First-principles data

formula & space group & system & method & formation energy of a 5 nm particle, from slabs that a learned potential relaxed and DFT didn't [eV per atom] \\
\hline
α-Cs2MoO4 & Pnma & - & r2SCAN+U, with faces that a learned potential relaxed and DFT didn't & -2.152 \\
cubic Na$_{3}$SF & Im$\bar{3}$, No. 204 & - & r2SCAN, with faces that a learned potential relaxed and DFT didn't & -1.866 \\
trigonal Mg$_{3}$Sn$_{2}$B$_{4}$ (magnesium tin boride) & P$\bar{3}$m1, No. 164 & - & r2SCAN+rVV10, with faces that a learned potential relaxed and DFT didn't & 0.025 \\
orthorhombic Cs$_{2}$MnSe$_{2}$ (cesium manganese selenide) & Ibam, No. 72 & - & r2SCAN+rVV10, with faces that a learned potential relaxed and DFT didn't & -1.199 \\
rhombohedral boron oxide & R$\bar{3}$c, No. 167 & - & r2SCAN, with faces that a learned potential relaxed and DFT didn't & -2.479 \\
Ca4Sb5 & I4/mmm & face: (0 0 1) & PBEsol, with faces that a learned potential relaxed and DFT didn't & -0.544 \\
tetragonal KCo$_{2}$Ge$_{2}$ (potassium cobalt germanide) & I4/mmm, No. 139 & - & r2SCAN, with faces that a learned potential relaxed and DFT didn't & 0.151 \\
cubic Ru$_{2}$VGe (ruthenium vanadium germanide) & Fm$\bar{3}$m, No. 225 & - & PBEsol, with faces that a learned potential relaxed and DFT didn't & -0.113 \\
rhombohedral LaNiO$_{3}$ & - & - & r2SCAN, with faces that a learned potential relaxed and DFT didn't & -2.349 \\
K2BeSnSe4 & I-42m & - & PBEsol, with faces that a learned potential relaxed and DFT didn't & -0.734 \\
orthorhombic HfSnSeS$_{2}$ & Pnma, No. 62 & - & r2SCAN+rVV10, with faces that a learned potential relaxed and DFT didn't & -1.189 \\
tetragonal Ag$_{2}$CdGeO$_{4}$ & I$\bar{4}$2m, No. 121 & face: (0 0 1) & r2SCAN, with faces that a learned potential relaxed and DFT didn't & -0.928 \\
BaPd5Si & P4/mmm & - & r2SCAN, with faces that a learned potential relaxed and DFT didn't & -0.311 \\
Fe3Hg & P42/mcm & - & r2SCAN, with faces that a learned potential relaxed and DFT didn't & 0.391 \\
tetragonal Nb$_{2}$VO$_{3}$ (niobium vanadium oxide) & P4/mmm, No. 123 & - & PBEsol, with faces that a learned potential relaxed and DFT didn't & -1.877 \\
L12 TiCo$_{3}$ & - & - & PBEsol, with faces that a learned potential relaxed and DFT didn't & -0.050 \\
tetragonal Ca$_{2}$MnAsN & P4/mmm, No. 123 & - & r2SCAN, with faces that a learned potential relaxed and DFT didn't & -0.925 \\
orthorhombic lanthanum dysprosium oxide & Pnma, No. 62 & - & PBEsol, with faces that a learned potential relaxed and DFT didn't & -3.382 \\
KCu2GeSe4 & I-42m & - & r2SCAN+rVV10, with faces that a learned potential relaxed and DFT didn't & -0.412 \\
hexagonal Zr$_{5}$Bi$_{3}$ intermetallic & P6$_{3}$/mcm, No. 193 & face: (0 0 1) & r2SCAN+rVV10, with faces that a learned potential relaxed and DFT didn't & -0.213 \\
cubic Zr$_{4}$Co$_{2}$N (zirconium cobalt nitride) & Fd$\bar{3}$m, No. 227 & - & r2SCAN, with faces that a learned potential relaxed and DFT didn't & -0.430 \\
rhombohedral Ag$_{3}$Nb$_{4}$O$_{12}$ (silver niobium oxide) & R$\bar{3}$, No. 148 & - & r2SCAN, with faces that a learned potential relaxed and DFT didn't & -2.063 \\
monoclinic LiNi$_{4}$O$_{8}$ (lithium nickel oxide) & C2/m, No. 12 & - & r2SCAN+U, with faces that a learned potential relaxed and DFT didn't & -0.878 \\
hexagonal CsTi$_{9}$AlSn$_{2}$Bi$_{4}$ & P$\bar{6}$m2, No. 187 & - & r2SCAN+rVV10, with faces that a learned potential relaxed and DFT didn't & -0.181 \\